DFT results

r²SCAN predicts that Cl bound to the Al vacancy in AlTi$_2$C (space group P6$_3$/mmc, No. 194) (Cl coordination: 6 Ti + 6 Al) has a closest Cl-Ti contact of 2.60 Å, a closest Cl-Al contact of 3.33 Å and a distance from Cl to the nearest ideal Al lattice site (vacant) of 0.35 Å.